When the (110) surface of Pt3Ag5 (P4/mmm) (5.9 Å film) is calculated with BLYP, the work function is 4.3 eV. When the LaAg2Al2 (100) surface (I4/mmm) (6.7 Å slab) is calculated with HSE12s, the work function is 3.6 eV. We ran HSE06 on the (11-20) surface of MgLaNi2Si2 (P-3m1) (4.1 Å film) and found that its work function is 3.6 eV. We ran HSE06 on the (001) surface of HfAs (Cmcm) (10.9 Å film) and found that its work function is 3.0 eV. We ran HSE06 on the (001) surface of Ti4Mo (P21/m) (8.0 Å film) and found that its work function is 3.3 eV. When the BaCuSn (010) surface (C2/m) (8.7 Å slab) is calculated with LDA, the work function is 3.0 eV. We ran HSE06 on the (10-11) surface of La3Y2 (R-3m) (9.3 Å film) and found that its work function is 3.1 eV. We ran r2SCAN on the (10-10) surface of Sc3MnAl3Si2 (P-62m) (5.7 Å film) (remark: not the ground state) and found that its work function is 3.6 eV. When a (111)-oriented film of Ti3Ga (approximately 9 Å thick, with Zn on the outermost Ga sites) is calculated with r2SCAN (remark: doubtful), the work function is 4.4 eV. We ran r2SCAN+SOC on the ScMo5 (100) surface (Cmmm) (11.1 Å slab) and found that its work function is 4.4 eV. When the (11-20) surface of CrMo3C2N2 (P3m1) (7.0 Å film) is calculated with r2SCAN (remark: doubtful), the work function is 4.1 eV. We ran N12 on the (10-11) surface of Au4In2Sb (R-3m) (15.6 Å film) and found that its work function is 4.2 eV.